Relaxed structures from a DFT study of the C vacancy at the 30° Shockley partial in C (Fd-3m)

They can include metastable forms and reference structures, such as a clean host or a free molecule. Learned potentials proposed many of the starting structures, and made any amorphous part.

The defect in the dipole's cell (C575, charge -2, net moment 2 μB), relaxed in r2SCAN:
575
Lattice="13.4648 -12.3769 0.6472 12.7765 12.3769 -0.4994 0 0 10.0687" pbc="T T T"
C 7.855 5.923 -0.176
C 10.813 3.853 -0.056
C 16.622 4.379 -0.073
C 12.255 5.91 -0.054
C 16.611 5.91 -0.085
C 9.326 6.435 -0.111
C 18.055 6.429 -0.129
C 9.337 7.989 -0.096
C 9.402 1.783 -0.022
C 13.778 1.799 0.015
C 10.849 2.31 -0.016
C 15.214 2.318 -0.007
C 15.182 3.858 -0.041
C 12.267 4.368 -0.043
C 13.711 6.421 -0.049
C 13.718 7.961 -0.036
C 10.814 8.491 -0.046
C 15.169 8.47 -0.045
C 10.851 10.034 0.001
C 15.193 10.009 -0.009
C 12.327 10.547 0.028
C 8.116 -0.293 0.134
C 12.4 -0.262 0.087
C 9.508 0.237 0.078
C 13.833 0.256 0.069
C 8.142 -1.855 0.206
C 16.838 -1.787 0.18
C 18.378 -4.359 0.311
C 6.736 -3.944 0.311
C 6.735 -2.457 0.302
C 5.28 -4.432 0.373
C 19.851 -3.824 0.382
C 19.848 -2.25 0.364
C 3.851 -1.86 0.467
C 21.367 -1.765 0.596
C 3.885 -0.282 0.558
C 2.505 0.25 0.62
C 2.628 1.815 0.74
C 25.874 -0.263 0.755
C 21.485 -0.214 0.844
C 24.452 0.266 0.787
C 4.129 2.317 0.803
C 4.161 3.864 0.864
C 21.662 2.382 0.986
C 21.678 3.907 1.005
C 5.643 4.36 0.978
C 7.12 6.449 1.046
C 20.222 1.903 1.115
C 8.607 3.845 1.14
C 18.784 4.418 1.116
C 18.779 5.933 1.11
C 6.026 -0.437 1.201
C 7.183 1.746 1.156
C 8.639 2.296 1.188
C 17.373 2.34 1.212
C 13.003 3.854 1.226
C 17.348 3.878 1.178
C 10.07 4.367 1.179
C 14.449 4.369 1.217
C 10.061 5.915 1.167
C 14.437 5.907 1.206
C 11.526 6.426 1.198
C 15.885 6.421 1.186
C 11.536 7.97 1.214
C 15.888 7.953 1.194
C 13 8.48 1.232
C 14.569 -0.256 1.345
C 18.877 -0.207 1.334
C 11.658 0.251 1.336
C 15.992 0.264 1.323
C 11.594 1.795 1.269
C 15.945 1.811 1.259
C 13.037 2.313 1.261
C 13.035 10.023 1.273
C 14.493 10.537 1.276
C 11.744 -10.544 1.377
C 13.203 -10.03 1.382
C 13.237 -8.486 1.427
C 14.7 -7.975 1.445
C 13.233 -3.86 1.443
C 13.199 -2.319 1.411
C 10.288 -1.816 1.419
C 14.64 -1.801 1.405
C 10.227 -0.272 1.362
C 7.347 0.203 1.352
C 20.203 0.432 1.446
C 10.347 -7.963 1.467
C 10.352 -6.43 1.479
C 14.712 -6.431 1.466
C 11.799 -5.915 1.46
C 16.176 -5.918 1.498
C 11.788 -4.377 1.452
C 16.167 -4.37 1.49
C 8.886 -3.884 1.496
C 17.63 -3.847 1.531
C 8.861 -2.346 1.465
C 17.597 -2.299 1.486
C 6.009 -1.91 1.55
C 19.053 -1.748 1.519
C 19.117 -6.45 1.621
C 7.455 -5.937 1.56
C 7.45 -4.418 1.556
C 20.593 -4.361 1.687
C 4.557 -3.917 1.656
C 4.572 -2.394 1.671
C 22.077 -3.864 1.796
C 4.738 0.213 1.793
C 22.106 -2.317 1.851
C 23.61 -1.818 1.914
C 1.785 -0.271 1.858
C 0.368 0.258 1.892
C 23.735 -0.254 2.026
C 22.348 0.276 2.083
C 4.864 1.766 2.058
C 22.385 1.852 2.188
C 6.385 2.248 2.304
C 6.385 3.825 2.287
C 20.957 4.421 2.29
C 7.856 5.921 2.342
C 19.504 2.447 2.365
C 19.5 3.937 2.356
C 7.858 4.357 2.358
C 16.621 4.382 2.445
C 16.61 5.914 2.433
C 9.327 6.433 2.407
C 18.055 6.436 2.39
C 9.339 7.986 2.423
C 9.394 1.782 2.498
C 13.777 1.8 2.534
C 18.094 1.848 2.47
C 10.845 2.308 2.504
C 15.212 2.32 2.512
C 10.811 3.852 2.462
C 15.181 3.86 2.477
C 12.267 4.368 2.475
C 12.256 5.91 2.464
C 13.711 6.422 2.468
C 13.72 7.963 2.481
C 10.815 8.489 2.473
C 15.174 8.473 2.472
C 10.854 10.032 2.52
C 15.205 10.015 2.506
C 12.327 10.545 2.547
C 13.913 -10.551 2.626
C 12.402 -0.261 2.606
C 16.723 -0.242 2.602
C 9.469 0.24 2.609
C 13.831 0.256 2.589
C 18.12 0.284 2.552
C 11.045 -10.018 2.665
C 15.385 -10.036 2.652
C 11.068 -8.478 2.705
C 15.423 -8.492 2.705
C 12.519 -7.968 2.697
C 12.527 -6.428 2.714
C 13.981 -5.915 2.719
C 9.617 -4.389 2.742
C 13.971 -4.373 2.712
C 11.056 -3.866 2.711
C 15.424 -3.857 2.726
C 11.025 -2.326 2.68
C 15.388 -2.315 2.688
C 8.119 -1.836 2.728
C 12.46 -1.805 2.658
C 16.833 -1.787 2.698
C 8.025 -0.301 2.662
C 16.898 -7.988 2.755
C 8.182 -6.439 2.794
C 16.911 -6.435 2.776
C 9.627 -5.92 2.751
C 18.382 -5.922 2.843
C 18.381 -4.358 2.828
C 6.716 -3.899 2.833
C 6.701 -2.355 2.824
C 5.276 -4.419 2.893
C 19.857 -3.828 2.897
C 19.858 -2.259 2.88
C 3.886 -1.859 2.982
C 21.398 -1.777 3.104
C 3.99 -0.302 3.063
C 2.552 0.246 3.12
C 20.266 0.43 3.202
C 25.876 -0.263 3.278
C 21.59 -0.223 3.307
C 24.462 0.265 3.311
C 2.64 1.811 3.252
C 4.134 2.31 3.316
C 4.164 3.862 3.378
C 20.252 1.905 3.545
C 21.678 2.39 3.487
C 21.685 3.911 3.518
C 5.645 4.359 3.494
C 18.785 4.418 3.637
C 18.779 5.934 3.63
C 7.121 6.45 3.563
C 7.161 1.738 3.683
C 8.632 2.29 3.708
C 17.375 2.339 3.734
C 8.603 3.842 3.658
C 13.003 3.854 3.744
C 17.35 3.877 3.697
C 10.069 4.365 3.697
C 14.45 4.369 3.735
C 10.061 5.914 3.685
C 14.437 5.907 3.724
C 11.526 6.425 3.716
C 15.884 6.42 3.705
C 11.537 7.97 3.732
C 15.886 7.952 3.714
C 13.002 8.48 3.749
C 18.965 -0.202 3.786
C 11.662 0.251 3.847
C 15.997 0.264 3.842
C 11.596 1.796 3.786
C 15.947 1.81 3.778
C 13.038 2.313 3.78
C 13.037 10.023 3.788
C 14.496 10.537 3.79
C 11.75 -10.544 3.897
C 13.205 -10.028 3.901
C 13.238 -8.485 3.945
C 13.2 -2.318 3.93
C 10.29 -1.816 3.932
C 14.642 -1.8 3.924
C 10.235 -0.271 3.871
C 14.572 -0.256 3.864
C 7.271 0.201 3.937
C 10.351 -7.96 3.983
C 14.701 -7.973 3.963
C 10.354 -6.428 3.996
C 14.713 -6.429 3.983
C 11.8 -5.914 3.978
C 16.177 -5.916 4.015
C 11.789 -4.376 3.97
C 16.17 -4.367 4.006
C 8.887 -3.884 4.008
C 13.234 -3.859 3.961
C 17.636 -3.842 4.046
C 8.863 -2.346 3.977
C 17.608 -2.289 4
C 19.08 -1.738 4.029
C 19.118 -6.449 4.138
C 7.456 -5.938 4.069
C 7.451 -4.419 4.063
C 20.595 -4.36 4.206
C 4.552 -3.92 4.18
C 4.562 -2.401 4.208
C 5.983 -1.906 4.161
C 22.078 -3.864 4.315
C 22.111 -2.316 4.373
C 23.609 -1.816 4.434
C 1.796 -0.272 4.366
C 4.659 0.219 4.377
C 0.378 0.258 4.4
C 5.97 -0.434 4.525
C 23.719 -0.252 4.548
C 22.303 0.281 4.593
C 4.843 1.775 4.588
C 22.368 1.844 4.703
C 6.378 2.26 4.824
C 6.381 3.829 4.806
C 20.96 4.412 4.805
C 19.536 2.375 4.871
C 19.515 3.9 4.862
C 7.857 4.359 4.876
C 7.856 5.923 4.859
C 9.327 6.434 4.924
C 18.055 6.429 4.908
C 9.339 7.987 4.941
C 9.402 1.784 5.013
C 18.123 1.83 4.982
C 10.849 2.311 5.02
C 15.217 2.318 5.031
C 10.813 3.853 4.98
C 15.183 3.858 4.995
C 12.267 4.368 4.992
C 16.624 4.378 4.964
C 12.256 5.91 4.982
C 16.611 5.91 4.951
C 13.711 6.421 4.986
C 13.718 7.961 5
C 10.816 8.49 4.99
C 15.169 8.47 4.991
C 10.856 10.033 5.039
C 15.192 10.01 5.026
C 13.917 -10.551 5.141
C 12.401 -0.262 5.125
C 16.764 -0.239 5.103
C 9.508 0.237 5.113
C 13.836 0.256 5.108
C 18.2 0.289 5.058
C 13.779 1.799 5.052
C 12.33 10.547 5.063
C 11.039 -10.023 5.182
C 15.388 -10.037 5.168
C 11.066 -8.481 5.222
C 15.425 -8.493 5.22
C 12.518 -7.969 5.214
C 12.528 -6.428 5.231
C 13.982 -5.914 5.236
C 13.973 -4.372 5.229
C 11.055 -3.865 5.229
C 15.428 -3.854 5.242
C 11.024 -2.325 5.198
C 15.396 -2.311 5.204
C 8.142 -1.855 5.241
C 12.46 -1.805 5.176
C 16.847 -1.782 5.211
C 8.116 -0.293 5.169
C 16.899 -7.988 5.271
C 8.181 -6.44 5.31
C 16.912 -6.435 5.292
C 9.626 -5.921 5.269
C 9.615 -4.388 5.26
C 18.383 -4.355 5.345
C 6.736 -3.944 5.347
C 6.735 -2.457 5.338
C 18.383 -5.921 5.359
C 5.28 -4.431 5.41
C 19.858 -3.822 5.414
C 19.863 -2.246 5.397
C 3.851 -1.86 5.502
C 21.391 -1.769 5.624
C 3.885 -0.282 5.594
C 2.504 0.251 5.656
C 25.883 -0.262 5.791
C 21.547 -0.221 5.836
C 24.467 0.265 5.823
C 2.628 1.816 5.775
C 4.129 2.318 5.838
C 4.161 3.865 5.899
C 21.671 2.374 6.013
C 21.682 3.9 6.036
C 5.643 4.361 6.013
C 20.266 0.406 6.096
C 20.254 1.861 6.107
C 18.793 4.401 6.149
C 18.784 5.924 6.144
C 7.12 6.453 6.081
C 6.026 -0.437 6.236
C 7.183 1.746 6.19
C 8.638 2.296 6.223
C 8.607 3.845 6.175
C 17.358 3.868 6.212
C 10.07 4.367 6.214
C 10.061 5.916 6.203
C 14.438 5.907 6.241
C 11.525 6.427 6.234
C 15.886 6.42 6.221
C 15.889 7.953 6.229
C 11.595 1.795 6.304
C 15.961 1.807 6.293
C 13.039 2.312 6.297
C 17.392 2.329 6.251
C 13.004 3.854 6.262
C 14.451 4.368 6.252
C 11.536 7.971 6.251
C 13 8.481 6.268
C 13.034 10.024 6.31
C 14.491 10.537 6.312
C 11.748 -10.544 6.413
C 13.204 -10.029 6.417
C 13.204 -2.317 6.446
C 14.649 -1.799 6.44
C 10.228 -0.272 6.397
C 14.59 -0.256 6.379
C 18.984 -0.205 6.356
C 7.346 0.203 6.387
C 11.66 0.251 6.372
C 16.029 0.266 6.356
C 13.238 -8.486 6.462
C 10.348 -7.964 6.501
C 14.701 -7.974 6.48
C 10.353 -6.431 6.513
C 14.713 -6.429 6.5
C 11.8 -5.915 6.494
C 16.178 -5.916 6.532
C 11.789 -4.376 6.486
C 16.172 -4.366 6.523
C 8.886 -3.885 6.531
C 13.236 -3.859 6.478
C 8.861 -2.347 6.5
C 17.613 -2.289 6.517
C 10.289 -1.816 6.454
C 7.456 -5.941 6.594
C 7.45 -4.42 6.59
C 17.636 -3.841 6.563
C 6.009 -1.91 6.585
C 19.08 -1.738 6.555
C 19.118 -6.448 6.656
C 20.593 -4.354 6.724
C 4.557 -3.918 6.692
C 4.572 -2.394 6.706
C 22.076 -3.859 6.832
C 4.737 0.213 6.828
C 22.107 -2.311 6.885
C 1.783 -0.271 6.896
C 0.365 0.258 6.931
C 23.612 -1.812 6.95
C 23.744 -0.251 7.061
C 22.334 0.272 7.105
C 4.864 1.766 7.093
C 22.372 1.839 7.222
C 6.385 2.249 7.338
C 6.384 3.826 7.321
C 20.959 4.409 7.323
C 19.535 2.377 7.416
C 19.513 3.902 7.385
C 7.857 4.358 7.392
C 7.855 5.924 7.376
C 9.326 6.436 7.442
C 18.058 6.427 7.424
C 9.394 1.782 7.532
C 18.128 1.827 7.511
C 10.846 2.308 7.538
C 15.221 2.316 7.546
C 10.811 3.852 7.497
C 15.186 3.856 7.511
C 12.267 4.367 7.509
C 16.627 4.376 7.479
C 12.255 5.91 7.498
C 16.613 5.909 7.467
C 13.711 6.422 7.503
C 9.335 7.991 7.459
C 13.72 7.963 7.516
C 10.812 8.492 7.509
C 15.174 8.473 7.507
C 15.205 10.014 7.541
C 12.408 -0.261 7.639
C 16.782 -0.241 7.637
C 9.469 0.239 7.643
C 13.843 0.255 7.621
C 18.233 0.286 7.626
C 13.783 1.799 7.567
C 10.848 10.037 7.557
C 12.322 10.547 7.585
C 13.911 -10.551 7.662
C 11.036 -10.021 7.701
C 15.384 -10.036 7.688
C 11.066 -8.481 7.739
C 15.422 -8.492 7.739
C 12.517 -7.969 7.731
C 12.527 -6.428 7.748
C 13.973 -4.372 7.746
C 11.057 -3.867 7.745
C 11.027 -2.326 7.714
C 15.398 -2.311 7.722
C 12.463 -1.805 7.692
C 16.852 -1.784 7.732
C 8.025 -0.301 7.697
C 16.898 -7.987 7.79
C 8.183 -6.447 7.827
C 16.911 -6.435 7.81
C 9.627 -5.923 7.785
C 13.982 -5.914 7.753
C 9.617 -4.39 7.776
C 15.428 -3.855 7.759
C 8.119 -1.837 7.763
C 18.382 -5.92 7.877
C 5.277 -4.423 7.926
C 18.381 -4.356 7.863
C 6.717 -3.902 7.867
C 19.852 -3.817 7.934
C 6.702 -2.356 7.858
C 19.853 -2.24 7.914
C 3.885 -1.86 8.016
C 21.382 -1.743 8.13
C 3.989 -0.302 8.098
C 2.55 0.245 8.156
C 25.865 -0.262 8.321
C 21.603 -0.245 8.289
C 2.639 1.811 8.286
C 24.443 0.266 8.35
C 4.134 2.31 8.35
C 4.163 3.862 8.412
C 21.65 2.371 8.53
C 5.644 4.36 8.528
C 20.235 1.945 8.634
C 21.685 3.905 8.553
C 7.119 6.452 8.597
C 7.161 1.738 8.717
C 8.631 2.29 8.742
C 8.603 3.842 8.692
C 17.355 3.87 8.731
C 10.068 4.366 8.731
C 18.792 4.399 8.671
C 10.06 5.915 8.719
C 18.783 5.923 8.663
C 15.885 6.419 8.737
C 15.887 7.951 8.747
C 11.596 1.795 8.819
C 15.956 1.807 8.811
C 13.039 2.312 8.812
C 17.386 2.331 8.767
C 13.004 3.854 8.777
C 14.451 4.368 8.768
C 14.438 5.906 8.757
C 11.525 6.426 8.75
C 11.536 7.971 8.766
C 13 8.48 8.784
C 13.035 10.023 8.823
C 14.495 10.537 8.825
C 11.739 -10.545 8.933
C 13.199 -10.029 8.937
C 10.235 -0.271 8.904
C 14.583 -0.256 8.895
C 18.9 -0.213 8.924
C 11.663 0.251 8.879
C 16.017 0.263 8.875
C 13.235 -8.486 8.98
C 10.348 -7.961 9.018
C 14.699 -7.974 8.998
C 10.354 -6.429 9.031
C 14.711 -6.43 9.017
C 11.8 -5.914 9.012
C 16.175 -5.918 9.05
C 11.789 -4.376 9.004
C 16.169 -4.37 9.041
C 8.887 -3.885 9.041
C 13.235 -3.859 8.995
C 8.863 -2.347 9.011
C 13.203 -2.318 8.963
C 17.608 -2.297 9.039
C 10.29 -1.817 8.965
C 14.646 -1.8 8.957
C 7.271 0.201 8.971
C 7.456 -5.943 9.102
C 7.451 -4.422 9.097
C 17.632 -3.845 9.083
C 19.08 -1.717 9.076
C 19.117 -6.449 9.172
C 20.59 -4.355 9.24
C 4.553 -3.921 9.213
C 4.562 -2.401 9.242
C 5.983 -1.907 9.195
C 22.069 -3.855 9.349
C 22.093 -2.3 9.404
C 1.794 -0.272 9.401
C 4.659 0.219 9.411
C 0.373 0.257 9.435
C 23.592 -1.81 9.472
C 5.97 -0.434 9.558
C 23.674 -0.249 9.592
C 22.207 0.293 9.618
C 4.843 1.775 9.622
C 22.344 1.845 9.74
C 6.381 3.829 9.84
C 20.957 4.412 9.842
C 6.378 2.26 9.858
C 19.531 2.355 9.915
C 19.511 3.9 9.915
C 7.857 4.358 9.909
C 18.11 1.828 10.025
C 18.173 0.283 10.111
C 13.914 -10.551 10.175
C 11.026 -10.026 10.218
C 15.387 -10.037 10.202
C 12.515 -7.971 10.249
C 11.023 -2.326 10.231
C 15.391 -2.314 10.24
C 12.459 -1.805 10.209
C 16.741 -0.242 10.16
C 11.061 -8.483 10.257
C 15.424 -8.493 10.254
C 16.899 -7.989 10.306
C 8.18 -6.44 10.346
C 12.526 -6.429 10.265
C 16.91 -6.436 10.326
C 9.625 -5.921 10.303
C 13.981 -5.916 10.27
C 9.615 -4.388 10.294
C 13.971 -4.374 10.263
C 11.055 -3.866 10.262
C 15.424 -3.857 10.277
C 18.381 -5.923 10.394
